Simulation summary

[DFT-r2SCAN] orthorhombic Ga3Ir2 (space group Immm), spin polarization neglected: calculated density = 13.89 g/cm^3, cohesive energy of the solid = 4.93 eV per atom, total density of states (TDOS) at EF = 0.196 per eV per atom
[DFT-r2SCAN] tetragonal Ga2ZnHf (space group I4/mmm): net spin moment = 0.0 μ_B/atom
[r²SCAN+rVV10] orthorhombic Ag2Y5Sb2 (space group Cmce): E_f = -0.7 eV per atom
[r²SCAN+U] monoclinic V4CoMg3P16O48 (space group P2) (remark: the magnetic order is undecided): max. atomic moment = 2.63 μ_B, Js = 0.12 T, ferromagnetic stabilization energy relative to the lowest competing magnetic order = -2 meV per magnetic atom
[DFT-r2SCAN] SrMgSbI (space group P3m1): E_f = -1.2 eV per atom
[r²SCAN+rVV10] rhombohedral In9S8 (space group R3m): average volume per atom = 29 Å3/atom
[DFT-r2SCAN] rhombohedral GaBiO3 (space group R-3c): calculated density = 9.36 g/cm^3, decomposition energy (negative if stable) = 105 meV per atom, cohesive energy of the solid = 4.33 eV per atom
[DFT-r2SCAN] Na3Ga3As4O12 (space group F-43c): shear modulus = 15 GPa, tensile modulus = 41 GPa
[DFT-PBEsol] rhombohedral Zr3Sc8Na3S16 (space group R3m): bulk modulus B0 = 64 GPa
[DFT-r2SCAN] monoclinic Ta3TiLiN5 (1 5 0) (space group C2): surface energy = 2.3 J m-2
[DFT-r2SCAN] triclinic Al4Si2C5 (space group P1): average volume per atom = 11 Å3/atom
[r²SCAN+rVV10] monoclinic BiAu2SrSb (space group P21/m): net spin moment = 0.0 μ_B/atom
[r²SCAN+U] Cu2Be3O5 (space group I-4m2), (101) surface (remark: may be polar): surface energy = 1.4 J m-2
[DFT-r2SCAN] tetragonal Ag4NiO (space group I4/mmm): shear modulus = 26 GPa, tensile modulus = 73 GPa
[DFT-r2SCAN] trigonal CoGe3As6 (space group P-31m), spin polarization neglected: average volume per atom = 22 Å3/atom
[r²SCAN+U] rhombohedral V4TiMnO14 (space group R-3): E_f = -2.4 eV per atom
[DFT-r2SCAN] Bi2MgO6 (space group I4/m): shear modulus = 25 GPa, tensile modulus = 68 GPa
[DFT-r2SCAN] monoclinic SnCd14Se16 (space group Cm), Cu interstitial defect (Cu_i): partial atomic volume of a single added Cu atom = 16.0 Å3, difference in total cell magnetic moment (with minus without one interstitial Cu atom) = 0.00 μ_B
[DFT-r2SCAN] tetragonal HfY2Ca2CO2N2 (space group P4/nmm): surface energy γ of the lowest-energy face in its most stable termination = 0.79 J m-2, work function Φ for the most stable facet and termination = 1.40 eV
[learned potential, on a structure that it relaxed and DFT didn't] NiSi (space group Cmcm), (010) surface: hydrogen adsorption energy predicted by a machine-learning interatomic potential on a structure optimised by the potential rather than by DFT = -0.22 eV, sulfur adsorption energy predicted by a machine-learning interatomic potential on a structure optimised by the potential rather than by DFT = -0.63 eV, E_ads(H) − E_ads(S) from an MLIP (MLIP-relaxed structure, no DFT relaxation) = 0.41 eV
[r²SCAN+rVV10] orthorhombic Be7P3ON9 (space group Pmm2): bulk modulus B0 = 236 GPa
[DFT-r2SCAN] hexagonal SnRhTm (space group P-62m) (remark: 4f moments left out): net spin moment = 0.0 μ_B/atom
[r²SCAN+rVV10] CsZr2BTe2 (space group P-3m1): shear modulus = 35 GPa, tensile modulus = 90 GPa
[the study of adsorption in HSE06 (starting from r²SCAN's structures)] spinel Ga2MgO4 (1 0 0): energy of adsorption of NH3 from the Heyd–Scuseria–Ernzerhof (HSE06) functional = -0.64 eV